DFT results

| compound | space group | system | method | electron affinity [eV] |
|---|---|---|---|---|
| (100) Al₂SrTe₄ surface | I422 | 12.3 Å thick | HSE06 hybrid DFT | 3.49 |
| ScCuSnS3 | Cmc21 | (110) surface, 10.8 Å film | DFT (PBEsol) | 3.94 |
| (112̄0) BiKSe₂ surface | R3m | 4.2 Å thick | HLE16 | 3.09 |
| (001) O₆Si₂Zr surface | C2/c | 5.1 Å thick | r2SCAN meta-GGA | 3.46 |